We ran PBEsol (partly with r2SCAN force constants) + T-matrix and Boltzmann transport on Pb replacing C in zinc-blende carborundum (neutral, 1e20 defects/cm³) (remark: the same calculation in r2SCAN missed its lab check) and found that its ⟨τph-def⁻¹⟩ at 2 THz is 16 ns⁻¹, its ⟨τph-def⁻¹⟩ at 3 THz is 880 ns⁻¹, its ⟨τph-def⁻¹⟩ at 4 THz is 61 ns⁻¹, its ⟨τph-def⁻¹⟩ at 6 THz is 52 ns⁻¹, its ⟨τph-def⁻¹⟩ at 8 THz is 140 ns⁻¹ and its ⟨τph-def⁻¹⟩ at 12 THz is 130 ns⁻¹.